Formula & Space group & System & Functional & Remark & Result \\
\hline
aluminum nitride & - & Zr_Al–Zr_Al pair, charge -1, spin 1/2, about Cs symmetry, nucleus: N with 3 Al at 1.87 to 1.88 Å and 2 Zr at 2.17 to 2.62 Å, 2.62 Å from the atom with the most spin & hybrid DFT (HSE06) & - & isotropic ¹⁴N hyperfine coupling a -1.36 MHz; axial ¹⁴N hyperfine coupling b (A∥ = a + 2b) 1.50 MHz; quadrupole coupling eQVzz/h of ¹⁴N -1.04 MHz; field-gradient asymmetry η 0.69; net spin on the atom (in its Voronoi cell) 0.044 electrons; net p spin on the atom (in its PAW sphere) 0.012 electrons \\
cubic boron nitride & F-43m, No. 216 & V_N–Si_B pair, charge 0, spin 1, about C3v symmetry, nucleus: N with 3 B at 1.55 to 1.57 Å and 1 Si at 1.85 Å, 1.85 Å from the atom with the most spin, mean of 3 alike & hybrid DFT (HSE06) & - & isotropic ¹⁴N hyperfine coupling a 6.46 MHz; axial ¹⁴N hyperfine coupling b (A∥ = a + 2b) 1.02 MHz; quadrupole coupling eQVzz/h of ¹⁴N -1.03 MHz; field-gradient asymmetry η 0.32; net spin on the atom (in its Voronoi cell) 0.036 electrons; net s spin on the atom (in its PAW sphere) 0.004 electrons \\
magnesium oxide & - & Ti_Mg–N_O pair, charge 0, spin 1/2, about C4v symmetry, nucleus: N with 1 Ti at 1.89 Å and 5 Mg at 2.12 to 2.16 Å, part of the defect, 1.89 Å from the atom with the most spin & PBEsol on HSE06 geometries & - & isotropic ¹⁴N hyperfine coupling a -2.88 MHz; axial ¹⁴N hyperfine coupling b (A∥ = a + 2b) 0.71 MHz; quadrupole coupling eQVzz/h of ¹⁴N -1.01 MHz; net spin on the atom (in its Voronoi cell) -0.028 electrons \\
wurtzite GaN & P63mc & Be on Ga's site next to interstitial F, charge -1, spin 1/2, about Cs symmetry, nucleus: N with 3 Ga at 1.87 to 1.92 Å and 1 F at 2.05 Å, with the most spin & hybrid DFT (HSE06) & - & isotropic ¹⁴N hyperfine coupling a 32.4 MHz; axial ¹⁴N hyperfine coupling b (A∥ = a + 2b) 38.7 MHz; quadrupole coupling eQVzz/h of ¹⁴N 3.68 MHz; field-gradient asymmetry η 0.01; net spin on the atom (in its Voronoi cell) 0.766 electrons; net s spin on the atom (in its PAW sphere) 0.022 electrons \\
β-silicon nitride & P63/m, No. 176 & Si_N–Si_N pair, charge +1, spin 1/2, on the N site with 3 Si at a mean 1.73 Å and the N site with 3 Si at a mean 1.73 Å, about C3 symmetry, nucleus: N with 3 Si at 1.78 Å, 2.94 Å from the atom with the most spin & DD-PBE0 on HSE06 geometries & this charge is never the stable one & isotropic ¹⁴N hyperfine coupling a 6.64 MHz; axial ¹⁴N hyperfine coupling b (A∥ = a + 2b) 2.92 MHz; quadrupole coupling eQVzz/h of ¹⁴N -1.54 MHz; net spin on the atom (in its Voronoi cell) 0.055 electrons \\
quartz (silica) & P3221, No. 154 & Na_i–N_O pair, charge -1, spin 1/2, about C1 symmetry, nucleus: N with 2 Si at 1.62 to 1.63 Å and 1 Na at 2.28 Å, part of the defect, 4.49 Å from the atom with the most spin & r²SCAN on HSE06 geometries & this charge is never the stable one; in a test radical the isotropic part was over 25% off the all-electron value & isotropic ¹⁴N hyperfine coupling a 1.06 MHz; axial ¹⁴N hyperfine coupling b (A∥ = a + 2b) 0.23 MHz \\